First-principles data

[optB88-vdW] rocksalt zirconium carbide: polycrystalline shear modulus G = 164 GPa, isotropic Young's modulus = 396 GPa, Poisson's ratio (polycrystalline average) = 0.207, elastic stiffness coefficient c11 = 468 GPa, elastic stiffness coefficient c12 = 103 GPa, elastic stiffness coefficient c13 = 103 GPa [experiment: shear modulus 170 GPa (single crystal), Young's modulus 400 GPa (ceramic, typical value), Poisson's ratio 0.196 (cubic, polycrystal, 293 K), C11 472 GPa (rock salt, single crystal), C12 99 GPa (rock salt, single crystal)]